Calculations on tetragonal TiIrF₅ (I4̄, no. 82) with r²SCAN+U (remark: the magnetic order is undecided) yield a largest atom-resolved magnetic moment of 0.77 μB, a saturation magnetization of 0.11 T and an energy by which FM order is favored over the best competing order of 0.0 meV per magnetic atom.
Calculations on Co7Al6 (I4/mmm) with PBEsol (remark: the magnetic order is undecided) yield a largest atom-resolved magnetic moment of 1.35 μB, a saturation magnetization of 0.00 T, a magnitude of the spin polarisation of the Fermi-level density of states of 0.00 % and an energy by which FM order is favored over the best competing order of -1 meV per magnetic atom.